Computed values

γ-dipotassium carbonate, neutral carbon vacancy, 24-atom cell; HISS; calculated largest gap near E_F 5.105 eV; calculated ε(lowest unoccupied) − ε(highest occupied) 5.105 eV
Ca4Au5Si3 (Cm), neutral Ca vacancy (next to 7 Au, 4 Ca and 5 Si), 36-atom cell; HSE12s (remark: doubtful: the average over energy may be far from the value at the Fermi level itself, and can even change the other way); density of states within about 0.4 eV of the Fermi energy 0.277 states/eV per atom
NbTi2Zr3N6 (P3m1), niobium-site antimony, 1 in 4; GGA-PBEsol; energy of substitution 5.89 eV
Nb2PtSi2 (C2/m); r2SCAN meta-GGA (remark: doubtful: the average over energy may be far from the value at the Fermi level itself, and can even change the other way); density of states within about 0.4 eV of the Fermi energy 0.366 states/eV per atom
SrGa2O4 (I-42d), neutral Sr vacancy, 28-atom cell; DFT-LDA; net spin magnetization integrated over the cell 1.999 Bohr magnetons; maximum atom-resolved spin moment 0.159 Bohr magnetons
CoTi (Pnma), (010) surface, 8.1 Å film; SevenNet-l3i5 (machine-learned potential); surface energy per unit area 1.72 J/m2
Cs2PdTe2 (Immm), (100) surface, 6.1 Å film; r2SCAN meta-GGA; surface energy per unit area 0.47 J/m2
Sr2AsI (R-3m), (11-20) surface, 18.2 Å film; DFT-LDA (remark: doubtful: it includes the strain energy of another functional's geometry); surface energy per unit area 0.70 J/m2
K4OBr2 (I4/mmm), (100) surface, 7.7 Å film; HSE06 hybrid DFT; calculated smallest valence-to-conduction band gap at the same k-point 1.905 eV
ordered In0.25Ga0.75P0.75As0.25 (R3m), (11-20) surface, 5.9 Å film; r2SCAN meta-GGA; CBM depth below vacuum 4.79 eV
SnGaMg4 (P4/mmm), (101) surface, 11.4 Å film; HSE06 hybrid DFT; vacuum work function 3.72 eV
Pd3MgSr2Ge4 (P-4m2), neutral germanium vacancy (site 1 of 3), 30-atom cell; r2SCAN meta-GGA; density of states within about 0.4 eV of the Fermi energy 0.477 states/eV per atom
Cu2PtCo (I4/mmm), (100) surface, 5.5 Å film; MS-B86bl; density of states within about 0.2 eV of the Fermi energy 0.544 states/eV per atom; spin polarization around the Fermi energy -37.97 %; maximum atom-resolved spin moment 2.141 Bohr magnetons
MnPd4 (I4/m), (001) surface, 5.9 Å film; r2SCAN meta-GGA (remark: not the ground state); surface energy per unit area 1.69 J/m2
V3C (Pnma), (010) surface, 9.8 Å film; r2SCAN meta-GGA; vacuum work function 4.03 eV
AgMgSr6 (I4/mmm); GGA-PBEsol; average volume per atom 41.6 Å3/atom